Calculated properties

Formula & Symmetry & System & Functional & Remark & Result \\
\hline
gaseous RhCp(NH3) & - & name: ammine(cyclopentadienyl)rhodium & ωB97X-D3(BJ) & - & shortest center-to-ligand Rh-C distance 2.213 Å; longest centre–ligand distance r_max(Rh–C) 2.331 Å; Rh–N distance 2.197 Å; ∠Cp–Rh–N 147 deg \\
beta-silicon nitride & - & silicon-site phosphorus, charge 0, spin 1/2, about C1 symmetry, nucleus: Si with 4 N at 1.73 Å, 4.9 Å from the atom with the most spin & PBEsol on HSE06 geometries & this charge is never the stable one; the isotropic part lacks core polarization & ²⁹Si Fermi contact term -43.3 MHz; ²⁹Si anisotropic hyperfine parameter b (with A∥ = a + 2b) -1.93 MHz \\
Ni2MgLa2 & P4/mbm & after r2SCAN structural relaxation & GGA-PBEsol & - & average Fermi velocity 3.67 ×10⁵ m/s \\
Pb-doped Ir(111) with 0.25 ML Pb substituted in the surface layer & - & - & GGA-PBEsol & the added element's arrangement is assumed & workfunction 4.30 eV \\
polar orthorhombic ZrO2 (space group 29) with cation-site In at 12.5% and compensating O vacancies on 3.12% of the O sublattice & - & no applied stress, Zr28In4O62 quasirandom supercell (one configuration), homogeneous reversal via polar-spacer layer interchange & r²SCAN+rVV10 & - & volume per cation site (TS) 34.20 Å3; calculated Eg (at the transition state) 4.09 eV \\
SiO2-covered Si(001) & - & Si dangling bond (backed by two Si and one O) with added F (charge 0; 0.7 Å into the Si from the interface; nearest its centre are F at 0.8 Å, Si at 0.8 Å and O at 2.0 Å) in a stack & PBEsol on HSE06 geometries & atoms' shifts narrowly missed their lab check; one small model of the interface & defect-induced initial-state Si 2p CLS of a single atom at 4.3 Å from the centre of the defect 0.02 eV; defect-induced initial-state Si 2p CLS of a single atom at 4.4 Å from the centre of the defect 0.03 eV; defect-induced initial-state Si 2p CLS of a single atom at 4.6 Å from the centre of the defect -0.05 eV \\
acac-covered CoAl(110) with Al/Co termination & - & 1.6 nm² cell, acac: acetylacetonate & rev-vdW-DF2 & the surface itself rearranges & work function for an areal density of 3.8 adsorbates per nm² 2.90 eV; Δq_Bader per adsorbate (mean, negative for electron gain) at 3.8 nm⁻² -1.59 e \\
molybdenum (Mo) & Im-3m & migration of the nitrogen interstitial, at 1 bar N2, assuming a dilute solution and no compound formation & RPBE + harmonic transition-state theory on rescaled r²SCAN geometries and vibrations & the same calculation in r2SCAN missed its lab check on diffusivities & log₁₀ of the permeability Φ (atoms m⁻¹ s⁻¹) at 100 °C -4.9; log₁₀ of the permeability Φ (atoms m⁻¹ s⁻¹) at 400 °C 5.3; log₁₀ of the permeability Φ (atoms m⁻¹ s⁻¹) at 800 °C 10.1 \\